DFT results

crystal & symmetry & method & result \\
\hline
AuCs2I & R-3m & PBE & density ρ 4.37 g/cm3; energy relative to competing phases 7 meV/atom; cohesive energy of the solid 2.39 eV/atom \\
SiAs2S5 & C2 & r²SCAN+rVV10 & density ρ 2.45 g/cm3; energy relative to competing phases 55 meV/atom; cohesive energy of the solid 3.62 eV/atom \\
AcEr6Ir2Po2 & Imm2 & r2SCAN & density ρ 10.91 g/cm3; energy relative to competing phases 50 meV/atom; total density of states (TDOS) at EF 0.80 per eV per atom \\
KNZn & P6_3/mmc & r²SCAN+rVV10 & density ρ 4.06 g/cm3; cohesive energy of the solid 2.53 eV/atom \\